Task: estimate the r2SCAN result for Zn₃CdSe₂Te₂ (space group Pm) ((010) in-plane biaxial strain of -3.6%).
Answer: volume 26 Å³/atom

Q: What does HSE06 give for CuTi₂As₄ (space group P4̄m2)?
A: The calculated band gap is 0.0 eV.

Task: estimate the MS2 result for TiBaS₃ (space group R3̄c) (remark: doubtful: it includes the strain energy of another functional's geometry).
Answer: energy of formation -1.8 eV/atom

Q: What does r2SCAN give for PbAg₂O₂ (space group C2/c) ((010) in-plane biaxial strain of +1.2%)?
A: The lowest optical phonon at the zone centre (negative if imaginary) is 40.22 cm⁻¹, the mean electronic relative permittivity is 6.836 and the long-wavelength refractive index (mean over directions) is 2.615.

Task: estimate the HSE06 result for InB₃P₃Sb (space group P3m1).
Answer: density of states within about 0.2 eV of the Fermi level 0.120 states/eV per atom, shear modulus (Hill average) 68.82 GPa, Young's modulus (Hill average) 170.5 GPa, elastic constant C11 182.7 GPa, elastic constant C12 75.98 GPa and elastic constant C13 38.89 GPa

Q: What does PBEsol give for Cd₂Mg₄TeSe₅ (space group P1) (+2% axial strain in the [001] direction)?
A: The lattice constant a is 7.434 Å, the lattice constant b is 7.373 Å, the lattice constant c is 7.578 Å, the density is 4.176 g/cm³, the mean distance to the nearest neighbour is 2.600 Å and the shortest distance from Mg to its first shell of neighbours is 2.563 Å.

Task: estimate the r2SCAN+rVV10 result for PtO2F2 (space group P-1).
Answer: hole mass (harmonic mean over directions) 3.187 m_e

Q: What does PET-OMAD-S (machine-learned potential) give for Al₂PdPt (space group Fm3̄m) (remark: without LO-TO splitting)?
A: The top optical phonon is 291 cm-1.